Simulation summary

## 4H-SiC [P6₃mc, hexagonal], S at the C position next to Si on the C site, polytype 4H, defect charge 0, local symmetry C1
r2SCAN results
mean distance from Si to 4 Si neighbours (for the defect's Si): 2.145 Å
net spin moment: 0 μB

## splitting of surface-bound Si₂H₆ into 2 surface-bound SiH₃ fragments on molybdenum(321) with a pre-existing fluorine coverage of 10.8 atoms per nm², surface cell area 1.11 nm²
rev-vdW-DF2 results
remark: this method missed its lab check on clean surfaces' barriers; the layer rearranges into a higher form than its reference, and a lower one may exist; the barrier may be too low, as DFT didn't follow the whole path
reverse activation barrier from the separately adsorbed products: 1.10 eV
energy of the transition state relative to the gas-phase reactant: -0.58 eV

## substitutional In on the Mo site in amorphous MoN, arithmetic mean over sites
RPBE on r²SCAN geometries results
remark: not checked against measurements; a learned potential made the glass
substitution energy (against bulk In and bulk Mo): 2.47 eV

## bare (1̄11) surface of monoclinic ZrO₂, surface O atom (bonded to 2 Zr, and to Si of the adsorbate; 0.1 Å above the adsorbate-free surface's top heavy atom) beside reacted SiMe3(OMe) (split into C3H9Si (on O) and CH3O (on Zr)), surface coverage 0.75 nm⁻²
r²SCAN+rVV10 results
remark: other products may be lower
shortest bond length O-Zr: 2.16 Å
longest bond length O-Zr: 2.21 Å
bond length O-Si (to the adsorbate): 1.65 Å

## In-Zn-O in the amorphous phase (In:Zn at. ratio 1:2), O atom (bonded to 1 In and 3 Zn; 3.18 Å from the defect) at interstitial H (charge -1; as H on metal; nearest metals In at 1.9 Å, In at 2.0 Å, Zn at 2.8 Å, In at 2.9 Å and Zn at 3.1 Å)
HSE06 on r²SCAN geometries results
remark: such values missed their lab check; a learned potential made the glass; usually not the lowest form at this charge
quadrupole coupling C_Q of ¹⁷O: 1.97 MHz

## bare W(110), N atom (in C6H14N; bonded to 2 C, and to 2 W of the surface) of the adsorbed product of the step SiH3(NiPr2) → SiH3* + NiPr2*, coverage 0.88 per nm²
r²SCAN+rVV10 results
remark: the product may have lower forms
bond length N-C: 1.50 Å
bond length N-W (to the surface): 2.24 Å
height above the adsorbate-free surface's top heavy atom: 1.9 Å

## In-Ga-O in the amorphous phase (In:Ga at. ratio 1:1), In atom (bonded to 5 O; 3.94 Å from the defect) at an O vacancy holding one H (charge -1; as H on metal; the missing O was bonded to 1 In and 2 Ga; nearest metals Ga at 1.6 Å, Ga at 1.6 Å, In at 2.3 Å, In at 3.4 Å and Ga at 3.6 Å)
HSE06 on r²SCAN geometries results
remark: such values missed their lab check, which had only other elements; a learned potential made the glass; metals trap two of the electrons, and in HSE06 such forms are almost never as stable as charge +1
quadrupole coupling C_Q of ¹¹⁵In: -329 MHz

## H-Ge(111) surface with each top Ge atom singly terminated, etch step (*Ge)GeF3 + HF(g) + NH3(g) → *GeH + GeF4(g) + NH3(g) (HF breaking the last Ge-Ge back bond, with NH3 as the proton's relay; once the site has reacted with 2 HF), 1.25 nm² surface cell
r²SCAN+rVV10 results
remark: not checked against measurements; may include the relief of strain in an etched pit
reaction energy (from the separated reactants to the separated products): 0.21 eV
reaction energy (from the separated reactants to the adsorbed products, before desorption): -0.35 eV
desorption energy of both gaseous products: 0.55 eV

## reaction H2* + Cl* → HCl* + H* on Si-terminated tetragonal MoSi2(112) precovered with 8.1 Cl per nm², surface cell area 1.24 nm²
r²SCAN+rVV10//rev-vdW-DF2 results
remark: the same calculation in rev-vdW-DF2 missed its lab check on clean surfaces' barriers; the layer has a lower arrangement that the search missed; the surface itself rearranges; the layer rearranges into a lower form than its reference; may include a further rebuilding of the surface
energy of the transition state less that on the clean surface, both relative to the gas: 1.33 eV

## amorphous In-Ga-Zn oxide (In:Ga:Zn = 3:1:2), metal with the most spin at an O vacancy holding one H (charge 0; with one electron trapped on metals)
HSE06 on r²SCAN geometries results
remark: not checked against measurements; a learned potential made the glass; this method's Ga and In couplings were 30 to 70% too small in two measured radicals; the isotropic part lacks core polarization; such forms are almost never the stable ones; most sites may ionize in a larger cell
isotropic ¹¹⁵In hyperfine coupling (mean over 4 sites where that is In): 5997 MHz
isotropic ¹¹⁵In hyperfine coupling (lowest of 4 sites where that is In): 2465 MHz
isotropic ¹¹⁵In hyperfine coupling (highest of 4 sites where that is In): 7302 MHz
scatter (1σ) of the isotropic ¹¹⁵In hyperfine coupling (over 4 sites where that is In): 2361 MHz

## α-cristobalite SiO2(101) with 4.9 single silanols per nm², reaction In-O-H* + Ti(OMe)4 → In-O-Ti(OMe)3* + MeOH (next cycle's ligand exchange; following O-H* + InMe3 → O-InMe2* + CH4 and then O-InMe2* + H2O → O-InMe(OH)* + CH4 and then O-InMe(OH)* + H2O → O-In(OH)2* + CH4; the grafted In is bonded to one O and one OH of the surface), 1.63 nm² cell
r²SCAN+rVV10 results
remark: the starting surface has a lower form
H-O distance at the transition state (a bond that the reaction forms): 1.18 Å
Ti-O distance at the transition state (a bond that the reaction forms): 1.97 Å
O-H distance at the transition state (a bond that the reaction breaks): 1.25 Å
Ti-O distance at the transition state (a bond that the reaction breaks): 2.04 Å
lower bound on the transition state's imaginary frequency: 1033 cm-1

## clean hexagonal La₂O₃(0001), ordered monolayer of the phosphonic acid C18H39O3P (R-PO(OH)2 → RPO3H* + H*, R = octadecyl, H* on a surface anion)
BEEF-vdW on rev-vdW-DF2 geometries results
remark: not checked against measurements; a small difference, which magnifies errors; at one density or more, protons moved, so the layer isn't quite the equation's product; at one density or more, includes a rearrangement of the surface
reaction energy per added molecule (on going from 2.99 to 3.74 per nm², negative if favourable): -2.9 eV
reaction energy per added molecule (on going from 3.74 to 4.99 per nm², negative if favourable): 3.8 eV

## sapphire (Al₂O₃), C at the Al position next to Ca at the Al position, charge -3, spin 1/2, about C1 symmetry, nucleus: O with 4 Al at 1.85 to 1.99 Å, 2.39 Å from the atom with the most spin
HSE06 results
principal ¹⁷O hyperfine value (smallest in size): -16.1 MHz
principal ¹⁷O hyperfine value (middle in size): -16.4 MHz
principal ¹⁷O hyperfine value (largest in size): -31.8 MHz
core-polarization part of the isotropic ¹⁷O hyperfine coupling: 3.70 MHz

## exit-channel complex of the gas-phase SiCl₃CH₂CH₃ + Zn(C₂H₅)₂ → SiCl₂(CH₂CH₃)₂ + Zn(C₂H₅)Cl ligand exchange, spin multiplicity 1
PBE0-D3(BJ)//ωB97X-D3(BJ) results
remark: not checked against measurements
enthalpy at 298 K relative to the separated reactants: -114.1 kJ/mol

## gaseous SbCl2(SMe), name: dichloro(methanethiolato)antimony
binary-encounter-Bethe (BEB) theory on Hartree-Fock orbitals with an ωB97M-V threshold results
remark: not checked against measurements
electron-impact ionization rate coefficient (Maxwellian electrons, kT = 2 eV): 4.8e-16 m³/s
electron-impact ionization rate coefficient (Maxwellian electrons, kT = 3 eV): 3.9e-15 m³/s

## initially clean β-Si₃N₄(101̄0) with 3.0 N/nm² replaced by Cl (3 Cl per N), reaction N(surface) + 3 HCl(g) → 3 Cl(surface) + NH3(g), 1.32 nm² surface cell
r²SCAN+rVV10 results
remark: not checked against measurements; a rebuilt layer, which a real surface needn't reach; this coverage is unstable against its neighbours, or a lower structure was missed
mean reaction energy (from 2.3 per nm² up to this coverage): -0.12 eV

## gas-phase silylation reaction Ti(CH₃)Cl₃ + Si₂Cl₆ → Ti(SiCl₃)Cl₃ + SiCl₃CH₃
PW6B95-D3(BJ) on a saddle from the learned potential OrbMol-v2 results
remark: not checked against measurements; DFT didn't confirm this saddle
transition-state electronic energy relative to the separated reactants (singlet path): 164.6 kJ/mol

## rutile TiO₂, Ru at the Ti position, charge +1, spin 3/2, about D2h symmetry, nucleus: Ti with 6 O at 1.93 to 2.02 Å, 3.59 Å from the atom with the most spin, mean of 4 alike
HSE06 results
net spin on the atom (in its Voronoi cell): 0.005 electrons
net s spin on the atom (in its PAW sphere): 0.001 electrons
net p spin on the atom (in its PAW sphere): 0.001 electrons
net d spin on the atom (in its PAW sphere): 0.004 electrons

## vacuum-separated HfO₂ (001) slab containing 6 cation planes and constructed from the tetragonal structure (space group P42/nmc), NH₃ adsorbed on both surfaces at 1 per 25 Å² each, indexed to lattice parameters 3.6, 3.6 and 5.2 Å
r²SCAN+rVV10 results
remark: not checked against measurements; the lowest empty level may be a vacuum state; the film left that phase as it relaxed, and what it became depends on the search; sensitive to the arrangement of H; the k-mesh can miss a band edge
electron affinity (mean of both faces): 0.54 eV
calculated band gap (counting any surface states): 4.8 eV

## reaction Co(iPr-amd)2* → Co(CH3CH(CH3)NC(CH2)NCH(CH3)CH3)(iPr-amd)* + H* on Si-terminated CoSi2(111) precovered with 16.1 Si per nm², 1.49 nm² cell, iPr-amd: N,N'-diisopropylacetamidinate
harmonic transition-state theory on RPBE//rev-vdW-DF2 results
remark: may be too fast, as any rise to the separated fragments isn't counted; may be bound too weakly, as this method favours another spin; the reactant is unbound in this method, so this means little
log10 of the forward rate constant in s⁻¹ (200 °C): 9.8
log10 of the forward rate constant in s⁻¹ (300 °C): 10.4
log10 of the forward rate constant in s⁻¹ (400 °C): 10.9

## protolytic elimination of HF from TaClF₄ + HCl to form TaCl₂F₃ in the gas phase
ωB97X-D3(BJ) results
activation entropy at 298 K and 1 bar (from separated reactants, singlet path): -150.3 J/(mol K)
zero-point contribution to the activation enthalpy (from separated reactants, singlet path): 0.9 kJ/mol

## vacuum-separated ZrO₂ (101) slab containing 6 cation planes and constructed from the tetragonal structure (space group P42/nmc), indexed on a 3.6 × 3.6 × 5.2 Å cell, with 2 H2O taken up on each face, doped with 1 Al for Zr and 1 interstitial H per 45 Å² cell, dopants in the outermost cation layer
r²SCAN+rVV10 results
remark: not checked against measurements
mean effective coordination number of Al: 4.8
mean bond length of Al: 1.856 Å
mean Bader charge of Al: 2.51 e
shortest distance from Al to H: 2.72 Å
mean change in the bond vectors far from the dopants: 0.01 Å

## decomposition of SiH₃N(CH₃)₂* to SiH₂N(CH₃)₂* + H* over Co/Si-terminated CoSi(100) in the presence of coadsorbed CO (3.4 nm⁻²), surface cell area 1.17 nm²
RPBE//rev-vdW-DF2 results
remark: the clean surface's value is doubtful
energy of the transition state less that on the clean surface, both relative to the gas: 0.00 eV

## gas-phase protolysis MoH2(EtCp)2 + CH3OH → MoH2(CH3O)(EtCp) + EtCpH, EtCpH: 1-ethylcyclopentadiene
r²SCAN-D4//ωB97X-D3(BJ) results
remark: the same calculation in ωB97M-V missed its lab check on activation energies; the saddle lies below the separated products; part of the path wasn't followed, so the barrier may be higher
activation enthalpy at 298 K (from separated reactants, singlet path): 120.1 kJ/mol

## pristine TiN(100), Cl atom (in Cl4W; bonded to W, and to Ti of the surface; one of 4 alike) of reacted WCl6 (split into Cl4W (on N and Ti) and 2 × Cl (on Ti)), surface coverage 0.86 nm⁻²
RPBE ΔSCF on r²SCAN+rVV10 geometries results
remark: not checked against measurements; other products may be lower
core-level Cl 2p3/2 binding-energy shift (relative to Cl bonded to W in gaseous WCl6, after adding the adsorbate-free surface's work function): -3.82 eV

## reaction Ir(MeCp)(cod)* + O* → Ir(cyclo[C(CH2)CHCHCHCH])(cod)* + OH* on Ir(111) precovered with 5.0 O per nm², 1.61 nm² cell, cod: 1,5-cyclooctadiene
RPBE//rev-vdW-DF2 results
remark: the clean surface's cell may differ in width
energy of the transition state less that on the clean surface, both relative to the gas: 0.06 eV

## zinc blende ZnS, Co at the Zn position
r²SCAN with HSE06 band edges results
remark: less sure for a partly filled d or f shell; the host's gap may be too narrow; this method missed its lab check
transition level above valence band (0/-1): 2.74 eV
transition level below conduction band (0/-1): 0.63 eV

## metathesis reaction W(CH₃)F₅ + Al(CH₃)₃ → W(CH₃)₂F₄ + Al(CH₃)₂F in the gas phase
ωB97M-V//ωB97X-D3(BJ) results
remark: not checked against measurements
reaction enthalpy at 298 K: -77.3 kJ/mol
Gibbs energy of reaction at 100 °C and 1 bar: -75.6 kJ/mol
Gibbs energy of reaction at 200 °C and 1 bar: -75.7 kJ/mol
Gibbs energy of reaction at 300 °C and 1 bar: -75.8 kJ/mol
Gibbs energy of reaction at 400 °C and 1 bar: -76.0 kJ/mol

## near-interface Si dangling bond (three N neighbours) with an extra S, Si₃N₄ on polar-face GaN, 1.0 Å into amorphous Si₃N₄ from interface 2 (N face, (0001̄), of GaN)
HSE06 results
remark: one site in one model; a metastable level; a lower structure may be missing; the passivant also bonds to other atoms; this method missed its lab check
transition level above valence band of GaN (0/-1): 1.66 eV

## gas-phase ligand exchange WO₂Cl₂ + (CH₃)₃CNH₂ → WO₂((CH₃)₃CNH)Cl + HCl
PBE0-D3(BJ)//ωB97X-D3(BJ) results
remark: the same calculation in ωB97M-V missed its lab check on transition metals' reaction enthalpies
reaction enthalpy at 298 K: 10.5 kJ/mol

## gaseous NHCl, name: chlorohydridonitrogen
binary-encounter-Bethe (BEB) theory on G0W0 levels//ωB97X-D3(BJ) results
remark: not checked against measurements
total electron-impact ionization cross section at 12 eV: 0.107 Å²
total electron-impact ionization cross section at 15 eV: 0.617 Å²
total electron-impact ionization cross section at 20 eV: 1.84 Å²
total electron-impact ionization cross section at 30 eV: 3.61 Å²
total electron-impact ionization cross section at 50 eV: 5.17 Å²
total electron-impact ionization cross section at 70 eV: 5.53 Å²

## the gas-phase dissociative electron attachment e⁻ + Si(GeH3)(NMe2)3 → Si(GeH3)(NMe2)2 + NMe2⁻
B2GP-PLYP-D3(BJ)//ωB97X-D3(BJ) results
remark: not checked against measurements
thermochemical threshold energy at 0 K: 3.52 eV